With r²SCAN+U, we obtain for CuFe2(P2O7)2 (space group P21/c) a single-crystal elastic constant C44 of 38.0 GPa, a single-crystal elastic constant C55 of 37.8 GPa, a single-crystal elastic constant C66 of 49.6 GPa, a single-crystal elastic constant C15 of -19.2 GPa, a single-crystal elastic constant C25 of -8.3 GPa and a single-crystal elastic constant C35 of -6.0 GPa.